First-principles data

compound, symmetry, method, result, measured
MnCoSn, P63/mmc, r2SCAN, total magnetic moment per atom 1.5 Bohr magnetons per atom, saturation moment per atom = 0.7 μB (Ni2In type)
KTi4O8, "I4/m, no. 87", r2SCAN, cell volume per atom 12 Å³ per atom, -
Mg3Fe3O8, "C2/m, no. 12", r²SCAN+U, cell volume per atom 11 Å³ per atom, -
Na2Si5B50O18, P1, r²SCAN+rVV10, density 2.61 g/cm3; decomposition energy ΔEd (compound minus competing phases) 38 meV/atom; cohesive energy (E_coh) 6.41 eV atom⁻¹, -
Ta2WNi2B, Cmcm, PBE, cell volume per atom 13 Å³ per atom, -
rock-salt SrS, Fm-3m, HSE06, computed band-gap energy 3.4 eV, band gap = 4.1 eV (298 K)
MnSi2B2O8, P321, r²SCAN+U, density 3.30 g/cm3, -
RaTiO3, "R3m, no. 160", DD-r²SCANH with spin-orbit coupling, computed band-gap energy 5.1 eV, -